First-principles data

## GeSiO4 in #5
rigid-ion Morse (force field) results
remark: doubtful
volume: 19.1 Å³ per atom